aqueous conversion of [Ce(C3H2O4)2(OH)(H2O)2]²⁻ (distorted pentagonal bipyramidal, doublet, ligand bound by 4 carboxyl O) to [Ce(C3H2O4)2(OH)(H2O)3]²⁻ (dodecahedral, doublet, ligand bound by 4 carboxyl O), balanced by liquid water; ligand, in any protonation state: malonate | LC-ωPBE-D3(BJ)/SMD//B3LYP-D4 with no outer waters (remark: not checked against measurements) | change in standard Gibbs free energy at 25 °C 13.0 kJ/mol
uncovered (111) face of copper, C atom (bonded to H and 2 C, and to Cu of the surface; one of 3 alike) of intact adsorbed (1,3-cyclohexadiene)(methylcyclopentadienyl)iridium, coverage 0.67 per nm² | RPBE ΔSCF on r2SCAN+rVV10 geometries (remark: its lab check passed, but had no case like this; partly dissociated, with a bond stretched by over 18%) | binding energy of the C 1s photoemission line (zero at the Fermi level, calibrated using one measured line) 283.92 eV
2H-WSe$_2$ (space group P63/mmc) with Mo replacing 4.17% of the W atoms (6.7×10²⁰ cm⁻³), bulk layered crystal, periodic array of neutral dopants, at the undoped r2SCAN+rVV10 lattice, no spin-orbit coupling | r2SCAN on r2SCAN+rVV10 geometries (remark: the same calculation in HSE06 missed its lab check) | calculated ΔE$_g$ on doping (host-like band edges) -0.006 eV
interphase-boundary diffusion of Ta along coincidence-matched Ru(0001)/Ti-terminated TiN(111), matched at 16:13 surface cells, rotated by 13.9°, TiN strained by 0.3% and 0.3% | PBEsol (remark: the same calculation in r2SCAN missed its lab check; an idealized interface) | energy change on segregation from the lowest-energy site in bulk Ru (negative if energetically favourable) -0.19 eV
adsorbate-free β-Ga$_2$O$_3$(010), etch step *GaBr2 + HBr(g) → *GaBr2-Br + H (on 1 O) (HBr splitting its H-Br bond; once the site has reacted with 2 HBr), 1.37 nm² cell | rev-vdW-DF2//r2SCAN+rVV10 (remark: not checked against measurements; other bonds change too; the surface is metastable, as it has a lower form) | ΔE (separated reactants → product) -1.78 eV
SiH$_3$Cl adsorbed on O-precovered (17.0 nm⁻²) Si-terminated Mo$_3$Si(110), 1.35 nm² cell | RPBE//rev-vdW-DF2 (remark: the same calculation in rev-vdW-DF2 missed its lab check on clean surfaces; the surface itself rearranges; the layer rearranges into a lower form than its reference; it may split as it lands; the search may have missed a lower arrangement of the layer; may include a further rebuilding of the surface; it binds differently on the clean surface) | adsorption energy relative to that on the clean surface (positive = destabilized) 1.03 eV
zinc-blende GaP (F-43m), Br migration by the interstitial mechanism, path: the lowest for long-range travel, charge +1 | PBEsol (remark: not checked against measurements) | migration energy barrier 1.10 eV | activation volume for migration (positive when the barrier increases with pressure) 4.2 Å^3 | strain derivative of the migration barrier for biaxial strain in the (001) plane (tensile positive), minimum over orientations -76 meV/% | biaxial strain sensitivity of the activation energy for migration, (001) plane, tension positive, signed maximum over orientations 79 meV/% | smallest signed change in migration barrier per unit tensile strain over all orientations, uniaxial stress along [110] -40 meV/% | largest (most positive) strain coefficient of the migration energy among orientations, under uniaxial tension along [110] 43 meV/%
clean Al(111) single-crystal surface, ordered monolayer of the thiol C11H24S (R-SH → RS* + ½ H2, R = undecyl), 4.84 molecules per nm², 1 per cell | optB88-vdW on rev-vdW-DF2 geometries (remark: not checked against measurements; noisy by about 0.05 eV) | work function of the bare surface 4.26 eV
SiH$_4$_ads + F_ads → SiH$_3$_ads + HF_ads on the Si-terminated tetragonal WSi$_2$(112) surface pre-covered by 16.9 fluorine atoms per square nanometre, 1.24 nm² cell | harmonic transition-state theory on optB88-vdW//rev-vdW-DF2 (remark: the same calculation in rev-vdW-DF2 missed its lab check on clean surfaces' barriers; the surface itself rearranges; the layer rearranges into a lower form than its reference; the layer has a lower arrangement that the search missed; the layer rearranges into a higher form than its reference, and a lower one may exist; may include a further rebuilding of the surface) | log10 of the forward rate constant in s⁻¹ at 200 °C, per site at unit coverages -15.5 | log10 of the forward rate constant in s⁻¹ at 300 °C, per site at unit coverages -10.9 | log10 of the forward rate constant in s⁻¹ at 400 °C, per site at unit coverages -7.6
HfZrO4 (Pc), Al on Hf's site next to interstitial H, polar orthorhombic phase, Hf and Zr in alternate (001) planes, charge -1, spin 1/2, about C1 symmetry, nucleus: Hf with 7 O at 2.06 to 2.34 Å, 3.28 Å from the atom with the most spin | r2SCAN on HSE06 geometries (remark: this charge is never the stable one) | Voronoi spin population of the atom 0.078 electrons
silylation channel of the gas-phase NiCl$_2$ + SiH$_2$Cl$_2$ reaction leading to Ni(SiHCl$_2$)Cl + HCl | r2SCAN-D4//ωB97X-D3(BJ) (ωB97X-V for some structures) (remark: not checked against measurements; the saddle lies below the separated products) | ΔH‡(298 K) relative to separated reactants on the singlet surface 17.6 kJ/mol
a-In–Ga–Zn–O with cation ratio In:Ga:Zn = 1:3:6, O atom (bonded to 1 Ga and 3 Zn; 3.16 Å from the defect) at interstitial H (charge -1; as a hydroxyl; nearest metals Zn at 2.2 Å, Zn at 2.4 Å, Ga at 2.4 Å, Zn at 2.7 Å and Zn at 2.8 Å) | LAK on r2SCAN geometries (remark: such values missed their lab check; a learned potential made the glass; metals trap two of the electrons, and in HSE06 such forms are almost never as stable as charge +1; includes a lasting rearrangement of the glass) | electric quadrupole coupling constant C_Q of the O-17 nucleus 3.10 MHz
cubic yttrium sesquioxide, substitutional calcium impurity at the yttrium site adjacent to a vacant oxygen site (Ca$_{Y}$–Va$_{O}$), charge 0, spin 1/2, on the Y site with 6 O at a mean 2.28 Å, about C1 symmetry, nucleus: Y with 5 O at 2.17 to 2.31 Å, 3.71 Å from the atom with the most spin | HSE06 (remark: the isotropic part lacks core polarization) | smallest-magnitude principal value of the ⁸⁹Y hyperfine tensor -22.9 MHz | intermediate-magnitude principal value of the ⁸⁹Y hyperfine tensor -23.1 MHz | largest-magnitude principal value of the ⁸⁹Y hyperfine tensor -35.4 MHz
short-circuited TaN(111)/wz-Al$_{0.67}$Sc$_{0.33}$N(0001)/TaN(111) heterostructure with each electrode terminated by its Ta plane, 8 cation planes thick, ordered alloy with zigzag chains of the rarer cation, rock-salt TaN strained to fit the film, abrupt single-domain model, polarized from bottom to top, with one N moved from the film's outermost layer into the electrode at the top interface, one per 55 Å², neutral cell | PBEsol on r2SCAN+rVV10 geometries (remark: not checked against measurements; the electrode is strained by up to 5.4%; an electrode reconstructed; the defect may be spread over several sites) | ΔE for N transfer (film → electrode) 1.63 eV
4H-SiC (P63mc), interstitial Ta, 4H polytype, charge +3, no free-carrier scattering, 1e20 defects/cm³, averaged over directions | r2SCAN + T-matrix and Boltzmann transport (remark: this method missed its lab check on dopants that give free carriers; the defect's scattering is probably a little low) | κ$_{lat}$ at 300 K with defect-induced IFC changes alone (defect mass set to zero) 207 W m-1 K-1
V_O+H complex in a-SnZnO with Sn:Zn = 1:2, mean over sites | HISS (remark: a learned potential made the glass; not checked against measurements; leaves out levels buried in the valence band, so may be too shallow; some of its traps are shallow in r2SCAN, and may ionise in a larger cell) | position of the filled Kohn-Sham defect state relative to the CBM, q = -1 -1.60 eV
borosilicate glass with four B to 15 Si (modelled as Si30B8O72), one He atom, at one cell's bottleneck, in a ring of 8 Si and 8 O atoms, centred 2.14 Å from the nearest atom of the undisturbed glass, closest contact He to O 2.36 Å | PBE0-D3(BJ) on r2SCAN+rVV10 geometries (remark: not checked against measurements; the glass is a bond-switching model) | permeation activation energy E$_P$ (maximum along the most favorable pathway through the glass, measured from the free gas) 0.19 eV | activation energy for diffusion, from the most stable site to the top of the easiest path through the glass 0.23 eV
hydroxylated monoclinic ZrO2(001), with 7.5 bridging OH per nm², O atom (in Cl2HHfO; bonded to H and Hf, and to Zr of the surface) of the adsorbed product of the step O-HfCl3* + H2O → O-HfCl2(OH)* + HCl (earlier: HfCl4 binds at O-H and loses Cl as HCl), coverage 0.93 per nm² | HSE06 ΔSCF on r2SCAN+rVV10 geometries (remark: its lab check passed, but had no case like this; the product may have lower forms) | O 1s core ionization energy (relative to the vacuum level of the surface with no adsorbate, calibrated using one experimental peak) 537.05 eV | O 1s CLS relative to the substrate component 2.00 eV
F transport along the Σ9 (114)[1$\bar{1}$0] symmetric tilt GB in bcc W | RPBE (remark: the same calculation in r2SCAN missed its lab check) | E$_m$ of interstitial F along [1$\bar{1}$0] 0.88 eV | E$_m$ of interstitial F along [22$\bar{1}$] 3.72 eV
Si0.5Ge0.5(100)-(2×1), with one H on each dimer atom, recoil ejection of GeH from the surface, kick 50° from the outward normal at a random open azimuth to the group GeH as a whole, which has 2 Ge-Ge and 1 Ge-Si bonds to the surface and whose Ge lies 1.45 Å below the highest atom, 1.22 nm² cell at 0 K | r2SCAN molecular dynamics (remark: not checked against measurements) | estimated outward kinetic energy E$_k$ retained by GeH after ejection by a recoil of 9.039 eV 0.13 eV | estimated outward kinetic energy E$_k$ retained by GeH after ejection by a recoil of 9.536 eV 0.16 eV | estimated outward kinetic energy E$_k$ retained by GeH after ejection by a recoil of 10.06 eV 0.15 eV | estimated outward kinetic energy E$_k$ retained by GeH after ejection by a recoil of 10.97 eV 0.54 eV | estimated outward kinetic energy E$_k$ retained by GeH after ejection by a recoil of 13.59 eV 1.80 eV
indium zinc oxide (amorphous, 2 In per 1 Zn), O atom (neighbours Zn at 1.91 Å (which has 5 O), Zn at 1.92 Å (4 O), In at 2.24 Å (4 O); 3.1 Å from the defect) at an O vacancy (charge 0; the missing O was bonded to 3 In; nearest metals In at 1.3 Å, In at 1.7 Å, In at 3.4 Å, Zn at 3.5 Å and In at 3.5 Å) | r2SCAN (remark: such values missed their lab check; a learned potential made the glass; the structure isn't a minimum in HSE06; it may ionize in a larger cell; includes a lasting rearrangement of the glass) | electric quadrupole coupling constant C_Q of the O-17 nucleus 2.56 MHz | asymmetry η$_Q$ of the quadrupole coupling tensor 0.33
initially clean TiN(100) with 8.4 O atoms added per nm², recoil ejection of TiO from the surface, kick along the outward normal to the group TiO as a whole with ligands that it shared with its neighbours, which has 1 Ti-N, 3 Ti-O and 1 O-Ti bonds to the surface and whose Ti lies 0.25 Å below the highest atom, 0.71 nm² cell at 0 K | r2SCAN+rVV10 on r2SCAN geometries (remark: not checked against measurements) | energy cost of removing a neutral TiO group with both fragment and surface held rigid 16.01 eV
bare SnO$_2$ rutile (110) surface, surface Sn atom (bonded to 5 O, and to F of the adsorbate; 1.5 Å below the adsorbate-free surface's top heavy atom) beside reacted MoF6 (split into F5Mo (on O and Sn) and F (on Sn)), coverage 0.78 per nm² | HSE06 ΔSCF on r2SCAN+rVV10 geometries (remark: its lab check passed, but had no case like this; its calibration, in a metal, may not carry over; other products may be lower; less sure, as electrons probably drifted into a level that the hole pulls down) | Sn 3d5/2 core ionization energy (relative to the vacuum level of the surface with no adsorbate, calibrated using one experimental peak) 493.90 eV
triniobium aluminide (Pm$\bar{3}$n), suspended 0.59 nm diameter [100]-oriented nanowire, 8 atoms per repeat, as Al2Nb6 | PBEsol on rescaled r2SCAN geometries (remark: this method missed its lab check on elements' work functions) | Φ 3.78 eV